DFT results

- trigonal CsCuGaAt₅ (P3): HSE computed band gap 1.7 eV
- orthorhombic BN (Pmc2₁): r²SCAN net magnetic moment 0.0 μB per atom
- rhombohedral MgNiFeRuO₆ (R3): r2SCAN+U volume 10 Å³ per atom
- tetragonal BaTeO₂(SO₄) (P4̄2₁m): r²SCAN net magnetic moment 0.0 μB per atom
- orthorhombic AlVO(BO₃) (Pnma): PBEsol+DMFT at 600 K magnetic ions' share of the states at the poorer edge of the gap by DMFT, taken as 0 if there is no gap or a wide band sets it 16 %
- trigonal BaNi₄O₈ (P3̄m1): r2SCAN+U largest atomic moment 1.63 μB, magnetisation 0.00 T, lead of parallel spins over the best other order -4 meV per magnetic atom
- orthorhombic Cs₂Au₃(100) slab (Immm): r²SCAN work function 2.3 eV
- Bi5V2O12 (C2): PBEsol+DMFT at 600 K, paramagnetic largest instantaneous local moment along one axis by DMFT 1.64 μB, paramagnet's largest lasting local moment along one axis by DMFT 1.00 μB, gap of the paramagnet by DMFT 0.7 eV
- Mg3Cd2O5 (P21/m): r²SCAN volume 11 Å³ per atom
- orthorhombic YAl₃S₆ (Ibam): r²SCAN density 2.44 g/cm³, energy above competing phases -4 meV/atom, cohesive energy 4.81 eV/atom
- Mg3MoN4 (P-62m): r²SCAN (remark: the magnetic order is undecided) largest atomic moment 0.08 μB, magnetisation 0.01 T, size of the spin polarisation at Fermi level 73 %
- orthorhombic Co₅Ni₄C (Immm): r²SCAN density 8.69 g/cm³, cohesive energy 4.86 eV/atom, states at Fermi level 0.658 per eV per atom
- tetragonal Sc₄Co₂Pd₅Sn₄(001) slab (P4̄2m): r²SCAN surface energy 1.3 J/m²
- monoclinic SbSe₃ (C2): r2SCAN+rVV10 formation energy -0.1 eV per atom
- tetragonal Hf₄TaBC₄ (I4/m): r²SCAN density 12.79 g/cm³, energy above competing phases 81 meV/atom, cohesive energy 7.97 eV/atom, states at Fermi level 0.15 per eV per atom
- Mn3CoP3 (Pnma): r2SCAN+rVV10 (remark: the magnetic order is undecided) largest atomic moment 3.13 μB, magnetisation 0.00 T, size of the spin polarisation at Fermi level 0.00 %, lead of parallel spins over the best other order -57.2 meV per magnetic atom
- NaCaY2Mn2Zr2O12 (Cc), (010) surface: r²SCAN ionization potential 5.2 eV
- rhombohedral BSe (R3̄m): r2SCAN+rVV10 volume 16 Å³ per atom
- FeIn2AlO6 (P-6m2): derived from the RPA on the spins' coupling (on r2SCAN+U's orbitals) lead of the best antiparallel order over parallel spins by the RPA 195 meV per magnetic atom
- orthorhombic Sr₃NiZn₂Sb₄ (Pma2): r²SCAN density 5.72 g/cm³, energy above competing phases 76 meV/atom, cohesive energy 3.07 eV/atom, states at Fermi level 0.24 per eV per atom
- monoclinic BaAgZnO₃ (P2₁/c): r²SCAN formation energy -1.5 eV per atom
- orthorhombic ZrTiCr₂SnGe (Pmc2₁), u: 4.1, j: 0.6, double counting: fixed, bands: pbesol, kelvin: 600: PBEsol+DMFT at 600 K with U = 4.1 eV, J = 0.6 eV and a fixed double counting, paramagnetic paramagnet's gap by DMFT 0.0 eV, mass enhancement by DMFT 1.97, electronic heat capacity coefficient γ by DMFT, per formula unit 31.3 mJ/(mol K²), paramagnet's largest lasting local moment along one axis by DMFT 1.37 μB, largest instantaneous local moment along one axis by DMFT 2.47 μB
- orthorhombic CaMoO₃ (Pnma), bands: r2scan, kelvin: 600: r2SCAN+DMFT on the frontier bands at 600 K, paramagnetic gap of the paramagnet by DMFT on the frontier bands 0.0 eV
- TeSeO4 (P21): r2SCAN+rVV10 net magnetic moment 0.0 μB per atom